First-principles data

| compound | system | theory | W-O Wiberg bond order (bond to the leaving group) |
|---|---|---|---|
| the third transition state in the aqueous cleavage of the W-O bond of WO2(OH)-OWO2OH (a cluster model of WO3) by H2SO4 | 3 further explicit waters, etchant at 1 mol/L, its parts already together, a path on which the metal first binds the new group; at this point: W-O breaks | ωB97M-V/SMD//B3LYP-D4 | 0.04 |